When Sc4Se4S (space group I4/m) is calculated with r²SCAN, the formation energy per atom is -1.98 eV/atom.

When KTa(PO4)2 (space group C2/m) is calculated with r2SCAN+rVV10, the formation energy per atom is -2.69 eV/atom.

We ran r2SCAN+rVV10 on AcNbO4 (space group I4_1/a) and found that its formation energy per atom is -3.46 eV/atom.

When half-Heusler ScAuSn (space group F-43m) is calculated with r2SCAN+rVV10, the formation energy per atom is -0.85 eV/atom.

We ran r²SCAN on CaRh2P2 (space group I4/mmm) and found that its formation energy per atom is -1.06 eV/atom.

We ran r²SCAN on Sc2H2S (space group P-3m1) and found that its formation energy per atom is -1.33 eV/atom.

We ran HSE on MgH2 (magnesium hydride) (space group C2/m) and found that its formation energy per atom is -0.18 eV/atom. In experiments on MgH2 (rutile, P42/mnm), the formation enthalpy is -75.3 kJ/mol.

When NaOCN (space group Pnma) is calculated with r²SCAN, the formation energy per atom is -1.05 eV/atom.

We ran r²SCAN on Zr3Zn (space group P4/mmm) (no spin) and found that its formation energy per atom is -0.13 eV/atom.

We ran r²SCAN on fresnoite-type Sr2TiGe2O8 and found that its formation energy per atom is -2.65 eV/atom.

When full-Heusler Co2VSi is calculated with r²SCAN, the formation energy per atom is -0.47 eV/atom.

When InTe (indium monotelluride) (space group R-3m) is calculated with GGA-PBE, the formation energy per atom is -0.19 eV/atom. Experimentally, InTe (I4/mcm) has a formation enthalpy of -17.2 kcal/mol, or -0.373 eV/atom (298 K).

When TlPb3Se4 (space group Pm-3m) is calculated with r²SCAN, the formation energy per atom is -0.58 eV/atom.

We ran r²SCAN on CsLa2CuTeS3 (space group Cmcm) and found that its formation energy per atom is -1.85 eV/atom.

We ran r²SCAN on Zr3Ru3As2Te (space group P-62m) and found that its formation energy per atom is -0.81 eV/atom.

When ReAl6 (space group Cmcm) is calculated with r2SCAN+rVV10, the formation energy per atom is -0.20 eV/atom.

When zincblende technetium mononitride is calculated with r2SCAN+rVV10, the formation energy per atom is -0.03 eV/atom.

When Co2Si-type diiron phosphide is calculated with r²SCAN, the formation energy per atom is -0.32 eV/atom. As measured, Fe2P (P-62m) has a formation enthalpy of -160.3 kJ/mol, or -0.5538 eV/atom (298 K, relative to white phosphorus).

We ran r²SCAN on ScAl3O3N2 (space group P63/mmc) and found that its formation energy per atom is -2.67 eV/atom.

When KCu4P2 (space group P6_3/mmc) is calculated with r2SCAN+rVV10, the formation energy per atom is -0.25 eV/atom.

When Hf3HgN (space group Cmcm) is calculated with r2SCAN+rVV10, the formation energy per atom is -0.98 eV/atom.

When PdGaAl (space group Pnma) is calculated with GGA-PBEsol, the formation energy per atom is -0.54 eV/atom.

We ran GGA-PBE on Ti4Mo2TcAg (space group P4mm) and found that its formation energy per atom is -0.18 eV/atom.

We ran r²SCAN on NiSi4 (space group R-3m) (ISPIN = 1) and found that its formation energy per atom is -0.11 eV/atom.